With r2SCAN+rVV10 with HSE06 band edges, we obtain for vanadium incorporated on the B sublattice in h-boron nitride (P63/mmc) (atoms exchanged with reservoirs of the pure elements) (remark: not converged with the cell's size; not checked against measurements) a midgap formation energy of 3.99 eV and a lowest-formation-energy charge state at midgap of 0.00 e.

Calculations on perovskite SrTiO3 ((110) film at +2% biaxial strain, space group Cc, pseudocubic axes a ≤ b) with PBEsol (remark: not checked against measurements; the cell is polar, so this may be a frozen ferroelectric's response; omits the quantum motion that keeps real SrTiO3 non-polar) yield a point-charge polarization with formal ionic charges of 23.7 μC/cm².

With harmonic transition-state theory on rev-vdW-DF2, we obtain for the reaction MoH2(cyclo[CCHCHCHCH])(Cp)* → MoH2(Cp)* + cyclo[CCHCHCHCH]* on Mo(111) (remark: this method missed its lab check on barriers) a log10 kf(200 °C) in s⁻¹ of 7.3, a log10 kf(300 °C) in s⁻¹ of 8.3, a log10 kf(400 °C) in s⁻¹ of 9.0 and a log10 of the reverse reaction rate per site in s⁻¹ at unit coverages and 300 °C of 6.0.

Calculations on the gas-phase reaction Zr(N(CH3)2)3Cp → Zr(N(CH3)2)2Cp + N(CH3)2 with PBE0-D3(BJ) (remark: not checked against measurements) yield a ΔH_298K of reaction of 331.9 kJ/mol and an entropy change of the reaction at 298 K and 1 bar of 197 J/(mol K).

Calculations on CH(ads) on TaSi2(10-12) with Si termination with r2SCAN+rVV10//rev-vdW-DF2 (remark: the same calculation in rev-vdW-DF2 missed its lab check) yield a formation energy ΔEf with respect to gaseous CH4 and H2 of 0.77 eV.

With optB88-vdW//r2SCAN+rVV10, we obtain for the reaction [C4H8O]H* + Ru(EtCp)2 → [C4H8O]Ru(EtCp)* + EtCpH (Ru(EtCp)2 = bis(ethylcyclopentadienyl)ruthenium) at a full inhibitor layer of butanal (bound by butanal + H* → C4H9O*; 3.0 per nm²), less one molecule per cell, on hydroxylated m-ZrO2(-111) with 4.5 bridging OH/nm² (supercell area of 1.33 nm²) (remark: not checked against measurements; an unconfirmed saddle) an ETS − E(separated reactants) of 1.32 eV and an activation energy Ea referenced to the adsorbed state of 2.67 eV.

Calculations on gaseous Zr(SiH3)Cl3⁺ (doublet, cation of: trichloro(silyl)zirconium) with ωB97X-D3(BJ) yield a Hirshfeld charge on Zr of 0.78 e, a net Hirshfeld charge of the SiH3 fragment of 0.40 e, a Hirshfeld charge on each Cl atom of -0.06 e, an integrated spin density on the Zr atom (Hirshfeld partitioning) of 0.42, a Hirshfeld spin population (Nα − Nβ) of the SiH₃ moiety of 0.52 and a Hirshfeld spin population ρ_spin of each Cl of 0.02.

With transition-state theory on ωB97M-V//r2SCAN+rVV10, we obtain for methoxo(methyl)bis(methylcyclopentadienyl)hafnium adsorbed on amorphous TiO2 with 4.1 OH per nm² (1.46 nm² cell, gas at 10 Pa) (remark: not checked against measurements; one patch of a glass that a learned potential made) a log10(equilibrium coverage) of the molecularly adsorbed species at 250 °C, as a fraction of sites and with reactions neglected of -2.4.

With PBE0-D3(BJ)//ωB97X-D3(BJ), we obtain for the product complex of the gas-phase ligand exchange TaCl5 + Al(N(CH3)2)3 → Ta(N(CH3)2)Cl4 + Al(N(CH3)2)2Cl (in the singlet electronic state) (remark: not checked against measurements) a ΔH_298 with respect to the isolated reactants of -220.7 kJ/mol.

Calculations on molecular N2 trapped interstitially in an amorphous In/Ga/Zn oxide, In:Ga:Zn = 2:2:1 (at the edge of a void, where it stays intact as N2 at net charge 0, one N attached to Zn at 2.25 Å and the other with no metal neighbor, electron chemical potential at the CBM, N2 gas reservoir) with r²SCAN (remark: a learned potential made the glass; not checked against measurements; without dispersion; one site in one model; includes a lasting rearrangement of the glass) yield a charged-state formation energy (q = 0) of 0.73 eV.

Calculations on the gas-phase reaction PH2(OiPr) → PH2 + OiPr with CCSD(T)//PBE0-D3(BJ) (remark: not checked against measurements) yield a bond dissociation energy at 298 K (as an enthalpy) of 336.6 kJ/mol.

Calculations on Cd on Si's site in α-quartz SiO2 (P3221) (in its lowest form at each charge) with DD-r2SCAN (remark: not checked against measurements) yield a relaxation volume ΔV_rel of the -1 charge state, Fermi energy at the valence band edge of 25.7 Å^3 and a relaxation volume for q = -1, EF at the CBM of 5.0 Å^3.

With transition-state theory on r2SCAN+rVV10, we obtain for tetraisopropoxohafnium adsorbed on a full inhibitor layer of aniline (bound by aniline → C6H6N* + ½ H2; 2.0 per nm²) on clean tungsten (110) surface (supercell area of 1.48 nm²) (remark: not checked against measurements; with estimated vibrations) an Arrhenius activation energy for molecular desorption (250 °C) of 2.19 eV, a log10 of the frequency factor for molecular desorption in s⁻¹ at 250 °C of 23.3, a log10 of the molecular desorption rate constant in s⁻¹ at 150 °C of -2.8, a log10 of the molecular desorption rate constant in s⁻¹ at 250 °C of 2.2 and a log10 of the molecular desorption rate constant in s⁻¹ at 350 °C of 5.6.

With PBE0-D3(BJ)//ωB97X-D3(BJ), we obtain for the gas-phase dissociation c-C4H3F5 → C4H2F5 (SMILES FC1[CH]C(F)(F)C1(F)F) + H (parent molecule: 1,1,2,2,3-pentafluorocyclobutane) (remark: not checked against measurements) a bond strength (BDE, 0 K) of 4.23 eV.

With a collision-limit estimate on ωB97M(2)//PBE0-D3(BJ), we obtain for the gas-phase reaction Mg(acac)2(NCMe) → Mg(acac)2 + MeCN (NCMe: acetonitrile, acac: acetylacetonato) (remark: not checked against measurements) an upper-limit estimate of log10(k∞ / s⁻¹) at T = 200 °C of 12.9.

With rev-vdW-DF2, we obtain for an adlayer of CN on Al/Rh-terminated RhAl(110) (1.01 nm² cell) (remark: not checked against measurements; may be far too high, as forms that rebuild the surface were set aside) an integral formation energy per adsorbate at 11.9 nm⁻² coverage, vs. CH4(g), NH3(g) and H2(g) of 3.17 eV and an integral formation energy per adsorbate at 13.8 nm⁻² coverage, vs. CH4(g), NH3(g) and H2(g) of 3.63 eV.

Calculations on the band of the bend of GeH bonded to Ge and two Si (the higher in wavenumber of 2 such; one mode per cell) at the reacting site after the step H2O(g) → OH* + H* (at the two atoms of one dimer (bare Ge and bare Ge)) on H/Si(001)-(2×1) (fully covered apart from the reacting sites) (simulation cell of 2.4 nm²) with r2SCAN+rVV10 (remark: the product may have lower forms) yield a harmonic vibrational frequency of 573 cm^-1 and a harmonic vibrational frequency upon H-to-D isotopic substitution of 408 cm^-1.

Calculations on a C atom (in C8H24N4Ta; bonded to 3 H and N, and to Ti of the surface) of reacted Ta(NMe2)5 (split into C8H24N4Ta (on Si and Ti) and C2H6N (on Ti)) on bare TiSi2 (001) substrate (C54 phase) (at a coverage of 0.64/nm²) with r2SCAN ΔSCF on r2SCAN+rVV10 geometries (remark: not checked against measurements; the thin slab distorts; the surface is metastable, as it has a lower form; other products may be lower) yield a C 1s core-electron binding energy shift ΔCEBE relative to C with 3 H and N as bonded neighbours in Ta(NMe2)5 vapour, after adding the work function of the surface without the adsorbate of -0.88 eV, an initial-state part of the C 1s shift (relative to C bonded to 3 H and N in gaseous Ta(NMe2)5, after adding the adsorbate-free surface's work function) of 1.55 eV and a final-state (screening) part of the C 1s shift (relative to C bonded to 3 H and N in gaseous Ta(NMe2)5, after adding the adsorbate-free surface's work function) of -2.43 eV.

Calculations on the elementary step cyclo[C(CH(CH3)2)CH2CH2CH(CH3)CH2CH2]* -> cyclo[C(CH(CH3)2)CH2CH2CH(CH3)CH2CH]* + H* on the Ru(10-15) surface with harmonic transition-state theory on r2SCAN+rVV10//rev-vdW-DF2 (remark: the same calculation in rev-vdW-DF2 missed its lab check on barriers) yield a log10 kf(200 °C) in s⁻¹ of 13.0, a log10 kf(300 °C) in s⁻¹ of 13.1, a log10 kf(400 °C) in s⁻¹ of 13.1 and a log10 of the reverse reaction rate per site in s⁻¹ at unit coverages and 300 °C of 5.2.

With r2SCAN-D4//ωB97X-D3(BJ), we obtain for the reaction BeI2(g) → BeI(g) + I(g) (remark: not checked against measurements) a bond strength (BDE, 0 K) of 3.89 eV.

With a collision-limit estimate on CCSD(T)//PBE0-D3(BJ), we obtain for the gas-phase reaction SeMe(NEt2) → SeMe + NEt2 (remark: not checked against measurements) an upper-limit estimate of log10(k∞ / s⁻¹) at T = 200 °C of -3.3, an upper-limit estimate of log10(k∞ / s⁻¹) at T = 300 °C of 0.6 and an upper-limit estimate of log10(k∞ / s⁻¹) at T = 400 °C of 3.3.

With PBEsol ΔSCF on r2SCAN geometries, we obtain for Sb incorporated on the Ga sublattice (SbGa) in zinc-blende gallium arsenide (F-43m) (charge 0, atom: As with 3 Ga at 2.47 Å and 1 Sb at 2.69 Å, 2.7 Å from the defect) (remark: such values missed their lab check; one k-point can split like atoms by about 0.3 eV) an As 3d core-level binding energy shift from the defect-free crystal of 0.15 eV.

With r2SCAN+rVV10, we obtain for one H2O molecule in methylated silica glass (SiCOH) with three Si atoms for every two methyl groups (simulation cell Si27C18O45H54) (bottleneck of one cell, centre to nearest atom in the undisturbed glass: 2 Å, closest contact: H–H 2.08 Å, transition state) (remark: the glass is a bond-switching model; a lower path may be missing) a Bader charge q_mol of the molecule of -0.01 e, a max. bond length (molecule) of 0.968 Å, a max. glass-atom displacement of 1.40 Å and a distortion energy of the glass matrix of 0.22 eV.

Calculations on intact adsorbed HfBr4 on hydroxylated α-Al2O3(0001), with 15.3 bridging OH per nm² (coverage 0.73 per nm²) with r2SCAN on r2SCAN+rVV10 geometries yield a ΔVL on adsorption with respect to the adsorbate-free substrate of 2.08 eV.